First-principles data

BiSb<sub>3</sub>Te<sub>6</sub> in Cm, no. 8, (010) surface, d<sub>slab</sub> = 6.4 Å
functional: PBEsol
work function: 4.64 eV

SrPbNb<sub>2</sub>O<sub>6</sub> in Fm-3m, no. 225, Sb dopant on a Pb site, 1/4 substitution
functional: PET-OMat-S (machine-learned potential)
remark: doubtful: the cell's symmetry or starting geometry may have kept it from a lower structure
substitution energy: 2.36 eV

Sc<sub>3</sub>Ta<sub>3</sub>AlGaN<sub>2</sub> in Amm2, no. 38
functional: RPBE
remark: doubtful: it includes the strain energy of another functional's geometry
excess enthalpy over a mechanical mixture of Amm2 Sc<sub>3</sub>Ta<sub>3</sub>Al<sub>2</sub>N<sub>2</sub> and Amm2 Sc<sub>3</sub>Ta<sub>3</sub>Ga<sub>2</sub>N<sub>2</sub>: 18.94 meV/atom

Cu<sub>2</sub>As in P4/nmm, no. 129, (100) surface, d<sub>slab</sub> = 7.5 Å
functional: PBE
remark: doubtful: it includes the strain energy of another functional's geometry
surface formation energy: 0.77 J/m²

Cd2Zn2S3Se in P3m1, Li substituting for Cd (next to 1 S and 3 Se), 1 in 8
functional: PBEsol
remark: doubtful: the moment doesn't fit the electron count, so bands are partly filled on this k-mesh
total magnetic moment per cell: 0.555 μ_B
maximum spin magnetic moment on a single atom: 0.056 μ_B

ScGaAl<sub>2</sub>N<sub>4</sub> in P-42m, no. 111, Pb dopant on an Al site, 1/8 substitution
functional: PBEsol
total magnetic moment per cell: 0.925 μ_B
maximum spin magnetic moment on a single atom: 0.129 μ_B

Ta<sub>2</sub>V<sub>3</sub>Mn in R-3m, no. 166, neutral Mn-on-Ta antisite, 24-atom host supercell, chemical potentials taken from the elemental phases
functional: PBEsol
energy of formation: 1.64 eV

In3Al2P3As2 in Cm, (010) surface, 4.1 Å film
functional: HSE06@PBE
calculated energy band gap: 2.51 eV

ordered Hf<sub>0.75</sub>Zr<sub>0.25</sub>N in I4/mmm, no. 139, neutral vacant N site (next to 4 Hf and 2 Zr), 32-atom host supercell, chemical potentials taken from the elemental phases
functional: SevenNet-l3i5 (machine-learned potential)
energy of formation: 3.11 eV

TiTaSi2 in Immm
functional: LDA
DOS near E<sub>F</sub> (about ±0.2 eV): 0.485 states/eV per atom
average v<sub>F</sub>: 5.408 10⁵ m/s

Mo2CSi in Pmn21
functional: r2SCAN
DOS near E<sub>F</sub> (about ±0.2 eV): 0.544 states/eV per atom

ZrCr<sub>2</sub>N<sub>3</sub> in Fmmm, no. 69
functional: HSEsol
maximum spin magnetic moment on a single atom: 2.409 μ_B

ZrPtGe<sub>2</sub> in Pmn2<sub>1</sub>, no. 31, (100) surface, d<sub>slab</sub> = 8.2 Å
functional: PBEsol
work function: 4.19 eV

AlN in F-43m, no. 216, Si dopant on a N site, 1/16 substitution
functional: r2SCAN
a-axis length: 4.448 Å
doped-site bond distance d<sub>avg</sub>, averaged over the 4 nearest neighbours: 2.253 Å
volumetric strain based on volume per atom: 5.626 %

ZrTi<sub>2</sub>N<sub>3</sub> in P-3m1, no. 164
functional: vdW-DF-cx
DOS near E<sub>F</sub> (about ±0.4 eV): 0.384 states/eV per atom

3C-SiC in F-43m
functional: GFN1-xTB (tight binding)
highest Γ-point phonon frequency of the simulation cell: 712.9 cm-1
mixing energy relative to C and Si in the Fd-3m structure: 27.53 meV/atom

PtAgCuZn in Pmm2, no. 25, (110) surface, d<sub>slab</sub> = 4.5 Å
functional: optB86b-vdW
remark: doubtful: it includes the strain energy of another functional's geometry
surface formation energy: 1.31 J/m²

TaS2, sheet
functional: PBEsol
DOS near E<sub>F</sub> (about ±0.4 eV): 0.444 states/eV per atom

LaAlTe<sub>3</sub> in I-4m2, no. 119, (100) surface, d<sub>slab</sub> = 4.4 Å
functional: PBE+D3(BJ)
ionization potential: 4.56 eV

MgAg<sub>3</sub>, (111) surface slab, roughly 9 Å in thickness, outermost Ag sites occupied by Cd
functional: PBEsol
mean nearest-neighbor separation: 2.860 Å
distance between the outermost atomic planes: 7.501 Å
substituent–host NN distance in the slab: 2.891 Å

NiFe in R-3m, (11-20) surface, 7.4 Å film
functional: PET-OMat-S (machine-learned potential)
surface formation energy: 2.34 J/m²

GeSiN<sub>2</sub>O in Cm, no. 8, neutral Si interstitial, simulation box of 30 atoms
functional: PBE
maximum host-atom displacement: 1.889 Å

Cs<sub>3</sub>Cd<sub>2</sub>PbF<sub>9</sub> in P-3m1, no. 164
functional: r2SCAN
directional harmonic mean hole mass ⟨1/m<sub>h</sub>*⟩⁻¹: 1.139 mₑ
excess enthalpy over a mechanical mixture of Pm-3m CsPbF<sub>3</sub> and Pm-3m CsCdF<sub>3</sub>: -2.695 meV/atom

La<sub>3</sub>PTe<sub>2</sub> in I4/mmm, no. 139, (110) surface, d<sub>slab</sub> = 12.7 Å
functional: PBEsol
work function: 2.94 eV